Calculated properties

* TaF5 adsorbed on the clean Ru(0001) surface, coverage 0.99 per nm², intact: vdW-DF2 shortest bond from adsorbate Ta to surface Ru 2.93 Å